DFT results

Formula	Space group	Functional	Remark	ΔH_mix relative to BiSe2 (C2/m) and BiS2 (C2/m) [meV atom⁻¹]
Bi4SSe7	Cm, monoclinic	r²SCAN+rVV10	doubtful: it includes the strain energy of another functional's geometry	2.772